crystal & space group & case & theory & remark & result \\
\hline
NbS$_{2}$ & R$\bar{3}$m, rhombohedral & (0001) in-plane biaxial strain of -1% & r2SCAN+D3(BJ) & - & volume per atom 19.5 Å³ per atom \\
Al$_{2}$HfN$_{2}$ & R$\bar{3}$m, rhombohedral & at the lattice parameters of Sc$_{2}$HfN$_{2}$ & BEEF-vdW & without LO-TO splitting & highest optical phonon frequency at Γ 321 cm-1 \\